Computed values

Task: estimate the HSE06+BSE result for CaC2N2Se2 (C2/c).
Answer: binding energy E_b of the lowest-energy direct exciton 1.033 eV and refractive index n at 589 nm with electron-hole interaction 2.193